According to GGA-PBE, Sc3In2BN6 in P3m1 has a calculated band gap of 0.68 eV.
In the lab, unstrained SiC (4H, P63mc) shows a band gap of 3.26 eV (indirect). According to GFN1-xTB (tight binding), 4H-SiC in P63mc (+2% uniaxial strain along [11-20]) has a calculated band gap of 2.33 eV.